Calculated properties

According to DFT-r2SCAN, CoNiSi4 (space group R-3m) has a shear modulus of 89 GPa and a Young's modulus of 230 GPa.
At the derived from the RPA on formation and cohesion (on r2SCAN's orbitals) level, Sn2MgO5 (space group Cmcm) shows a formation energy per O atom by the RPA of -3.48 eV.
According to DFT-r2SCAN, a (101) slab of NiFe2B (space group Pnma) has a surface energy of 2.4 J/m².
According to DFT-r2SCAN, Nb2FeBa3O9 (space group P-3m1) has an energy of formation of -3.0 eV per atom.
At the r2SCAN+rVV10 level, Ge2SeS (space group Pmc2_1) shows a density of 4.75 g/cm³, an energy above competing phases of 31 meV/atom and a cohesive energy of 3.72 eV/atom.
At the r2SCAN+rVV10 level, Bi4In4Ba3 (space group Immm) shows an energy of formation of -0.7 eV per atom.
According to r2SCAN+rVV10, half-Heusler BiIrHf has a net moment of 0.0 μB per atom.
At the AFQMC on cohesion (with the RPA's size correction) level, Li2CsSb (space group Fm-3m) shows a cohesive energy by AFQMC of 2.19 eV per atom and a share of the cohesive energy that comes from correlation of 56 %.